Calculated properties

Within r2SCAN+rVV10, C34H16 (space group P21/c) is found to have a CBM effective mass of 1.26 m₀.
Within r2SCAN meta-GGA, Al<sub>2</sub>AsBiH<sub>2</sub>Rb<sub>2</sub> (space group Pm, monoclinic) (-1.6% axial strain in the [010] direction) is found to have a CBM effective mass of 0.15 m₀.
BeGa2Te4 (space group I-4) was studied in HSE06 hybrid DFT, where its CBM effective mass equals 0.48 m₀.
Within rev-vdW-DF2, ZrMo2O8 (space group P-3m1) (+2% uniaxial strain along [1-100], other dimensions held) is found to have a CBM effective mass of 0.85 m₀.
In2AlGaSe4 (space group P1, No. 1) (+1.6% biaxial strain in (010), no Poisson relaxation) was studied in DFT (PBEsol), where its CBM effective mass equals 0.20 m₀.
CuF<sub>2</sub>NaPb<sub>2</sub>S<sub>2</sub> (space group P-4m2, tetragonal) was studied in r2SCAN meta-GGA, where its CBM effective mass equals 0.47 m₀.
AgInTe<sub>3</sub>Zn (space group Cm, monoclinic) was studied in r2SCAN meta-GGA, where its CBM effective mass equals 0.08 m₀.
Within MS0, ILi<sub>6</sub>O<sub>5</sub>P (space group F-43m, cubic) (under biaxial strain of +3% in the (001) plane, other dimensions fixed) is found to have a CBM effective mass of 0.53 m₀.